DFT results

| crystal | space group | theory | computed onset above band gap [eV] | onset of direct absorption at 10 per μm [eV] | direct absorption at 589 nm [per μm] | efficiency of an ideal solar cell 0.5 μm thick by direct absorption [%] |
|---|---|---|---|---|---|---|
| ZrSnSe₂S₂ | Pmn2₁ | r2SCAN+rVV10 shifted to the HSE06 gap | 0.89 | 1.87 | 14 | 8.0 |